Computed values

r2SCAN run on Ca₃Ag₄Ga₄ (Immm, #71) finished: optical reflectivity R at 450 nm = 59 %, optical reflectivity R at 550 nm = 64 %, optical reflectivity R at 633 nm = 70 %, optical reflectivity R at 650 nm = 70 %
r2SCAN+rVV10 run on ZrS2 (P63mc) finished: avg. Bader vol. (Zr) = 12.3 Å^3, avg. Bader vol. (S) = 28.6 Å^3